First-principles data

unsupported (100) nanosheet comprising 6 cationic layers of m-ZrO2 (P21/c), both in-plane lattice parameters strained by +3%, bare faces by r²SCAN+rVV10 (remark: not checked against measurements) => mean bond length in cation layer 1 (counted from the surface, mean of both faces) 2.086 Å, mean bond length in cation layer 2 (counted from the surface, mean of both faces) 2.154 Å, mean bond length in cation layer 3 (counted from the surface, mean of both faces) 2.159 Å